Crystal, Symmetry, System, Method, Result
Ba2CaY2C3, P63/mmc, -, r2SCAN, mass density 4.00 g/cm3; energy relative to competing phases 244 meV per atom; cohesive energy 4.71 eV atom⁻¹; total DOS at the Fermi energy 0.33 per eV per atom
Mg2IrO4, Pna21, -, r2SCAN, mass density 6.68 g/cm3; energy relative to competing phases 66 meV per atom; cohesive energy 5.17 eV atom⁻¹
KNi6O12, I4/m, "double counting: following, bands: r2scan, kelvin: 600", "r2SCAN+DMFT at 600 K, paramagnetic", DMFT spectral gap in the paramagnetic state 0.0 eV; DMFT quasiparticle mass enhancement m*/mb 1.30; Sommerfeld coefficient γ per formula unit from DMFT 28.2 mJ/(mol K²); largest dynamically screened local magnetic moment along a single axis in the paramagnetic phase (DMFT) 0.16 μ_B; max. local √⟨m_z²⟩ (DMFT) 1.19 μ_B
Fe3Ni2Si3, P63/mcm, "double counting: fixed, bands: r2scan, kelvin: 600", "r2SCAN+DMFT at 600 K with a fixed double counting, paramagnetic", DMFT spectral gap in the paramagnetic state 0.0 eV; largest dynamically screened local magnetic moment along a single axis in the paramagnetic phase (DMFT) 0.68 μ_B; max. local √⟨m_z²⟩ (DMFT) 1.84 μ_B